Calculated properties

Zr2Co2Al(010) in No. 71, slab thickness = 15.6 Å; HISS; theoretical band gap: 0.00 eV
BaCu2Ga5(010) in No. 71, slab thickness = 7.1 Å; hybrid DFT (HSE06); theoretical band gap: 0.00 eV
Ta4Pt5Zn(101) in No. 123, slab thickness = 11.1 Å; HISS; theoretical band gap: 0.00 eV
CaAl2Se4(100) in No. 97, slab thickness = 11.2 Å; SCAN; theoretical band gap: 3.24 eV
TmCo2B2C in No. 139; PBEsol+DMFT (remark: 4f levels left out); theoretical band gap: 0.00 eV
ScIn2GaN4(010) in No. 8, slab thickness = 6.4 Å; hybrid DFT (HSE06); theoretical band gap: 0.89 eV
V5Mo in C2/m; optB88-vdW; theoretical band gap: 0.00 eV
MgS2 in No. 205; DFT-LDA; theoretical band gap: 2.29 eV
YRuSi(100) in No. 129, slab thickness = 6.2 Å; hybrid DFT (HSE06); theoretical band gap: 0.00 eV
AuInSn in No. 216; hybrid DFT (HSE06); theoretical band gap: 0.00 eV
HgSe (mercury selenide) in No. 59, (001) face, slab thickness = 6.4 Å; DFT (PBEsol); theoretical band gap: 0.21 eV; vs experiment: bulk HgSe (F-43m): band gap = 0.0 eV (zero-gap material)
RbLiRuF6(11-20) in No. 149, slab thickness = 7.9 Å; hybrid DFT (HSE06); theoretical band gap: 1.51 eV
SrZrO3 (strontium zirconate) in No. 15; hybrid DFT (HSE06); theoretical band gap: 5.75 eV
KIrF6, (11-20) film, about 8 Å thick (on the ordered crystal's own axes), with Br for the outermost F; hybrid DFT (HSE06) (remark: doubtful: the cells may be in different spin or electronic states, so their differences needn't come from the stated change); theoretical band gap: 0.92 eV
Ti2Pd2GaBi in No. 122; DFT (PBEsol); theoretical band gap: 0.48 eV
SrMnSi, thin (100)-oriented layer, roughly 10 angstroms thick, using the ordered phase's crystallographic axes, outermost strontium atoms replaced by lanthanum; HSE12; theoretical band gap: 0.00 eV
FePdNi4(100) in No. 12, slab thickness = 15.1 Å; DFT (PBEsol); theoretical band gap: 0.00 eV
CaLaAsSe(11-20) in No. 160, slab thickness = 12.8 Å; BEEF-vdW; theoretical band gap: 0.81 eV
Sc6Ru5Ge in No. 71; hybrid DFT (HSE06); theoretical band gap: 0.00 eV
FePtNi2(100) in No. 119, slab thickness = 5.4 Å; DFT (PBEsol); theoretical band gap: 0.00 eV
Cs2RuCl6 (cesium hexachlororuthenate(IV)) in No. 225, (110) face, slab thickness = 14.3 Å; hybrid DFT (HSE06); theoretical band gap: 1.53 eV
SrCaHgAs2(100) in No. 36, slab thickness = 8.7 Å; hybrid DFT (HSE06); theoretical band gap: 1.01 eV
Zr4TaS10 in No. 12, 2D sheet, 2-layer stack; DFT-LDA; theoretical band gap: 0.00 eV
Sr2Pd2Ag(100) in No. 127, slab thickness = 18.5 Å; WC; theoretical band gap: 0.00 eV
CdZn4Se4Te(010) in No. 44, slab thickness = 8.2 Å; hybrid DFT (HSE06); theoretical band gap: 1.93 eV
Sn2O3 in R-3; sX-LDA; theoretical band gap: 2.78 eV
BaVF6 in R-3, (11-20) surface, 3.7 Å film; WC (remark: doubtful: the gap is so narrow that the bands may be crossed or inverted); theoretical band gap: 0.09 eV
TaAlB(100) in No. 63, slab thickness = 9.9 Å; HISS; theoretical band gap: 0.00 eV
Hf2Ni3CuAl2(11-20) in No. 156, slab thickness = 6.1 Å; HSE12s; theoretical band gap: 0.00 eV
Zr2Ti2Te3Se4S in No. 6; OFR2; theoretical band gap: 0.00 eV
NiPd5Fe2 in No. 139; hybrid DFT (HSE06); theoretical band gap: 0.00 eV
Ba2BiSbO6 in C2/m, (010) surface, 9.0 Å film; DFT-LDA; theoretical band gap: 0.94 eV